Ag2SrTeS (Cmcm, #63) by HSE06 hybrid DFT (remark: doubtful: the cell and its end members may not have kept one structure) → excess enthalpy over a mechanical mixture of I4/mmm SrAg2Te2 and I4/mmm SrAg2S2 9.986 meV atom⁻¹